Task: estimate the PBE result for tetragonal Cr4LuSi8 (I4/mmm).
Answer: magnetic moment per atom 0.0 μ_B/atom

Task: estimate the TASK result for cubic CsGeBr3.
Answer: computed Eg^dir 0.991 eV

Q: What does PBEsol give for trigonal GaScCu2O4 (P-3m1) (remark: without LO-TO splitting)?
A: The highest phonon wavenumber at q = 0 (without LO–TO splitting) is 744 1/cm.

Task: estimate the LDA result for cubic Y3BePS4 (P-43m).
Answer: electron effective mass m* 0.92 m₀

Task: estimate the EAM (force field) result for TiMoCo4 (F-43m).
Answer: polycrystalline longitudinal elastic wave velocity vl 5.654 km s⁻¹, polycrystalline shear wave velocity 2.915 km s⁻¹ and θD^el 412.4 K

Q: What does PBE give for HfZrN2 (P-6m2)?
A: The DOS near EF (about ±0.2 eV) is 0.258 states/eV per atom.

Task: estimate the PBE result for NiV2 (Fm-3m) (remark: without LO-TO splitting).
Answer: highest phonon wavenumber at q = 0 (without LO–TO splitting) 229 1/cm

Q: What does optB88-vdW give for HfSnO4 (Cmmm) (+2.4% uniaxial strain along [001], other dimensions held)?
A: The computed Eg^dir is 2.239 eV.

Q: What does PBEsol give for orthorhombic SnHfPb2O6 (Pmm2) ((001) biaxial strain, ε = +3.6%)?
A: The cell volume per atom is 15 A^3/atom.

Q: What does MACE-MPA-0 (machine-learned potential) give for tetragonal Ti2PbBaS6 (P4/mmm)?
A: The E_f is -1.2 eV atom⁻¹.

Q: What does HSE06@PBE give for monoclinic ZnMg2O3 (C2/m) ((010) biaxial strain, ε = -1%)?
A: The computed bandgap is 4.7 eV.

Task: estimate the PBEsol result for monoclinic SnCeO4 (C2/c).
Answer: computed bandgap 1.9 eV